Simulation summary

bare Co(0001), ordered monolayer of the alkyne C8H6 (R-C≡CH → RCC* + ½ H2, R = phenyl), 3.17 molecules per nm², 1 per cell by optB88-vdW on rev-vdW-DF2 geometries (remark: not checked against measurements) -> reaction energy per molecule (from the uncoated surface and the gas, negative if favourable) -2.36 eV